First-principles data

Crystal  Symmetry  Method  Remark  Result
Al5As2PSb2  C2, monoclinic  WC  doubtful: it includes the strain energy of another functional's geometry  ΔHf -0.33 eV/atom
Al4P3As  Amm2, orthorhombic  GGA-PBE  -  calculated width of the largest electronic gap close to EF 1.353 eV; calculated gap between the highest occupied and lowest unoccupied levels 1.353 eV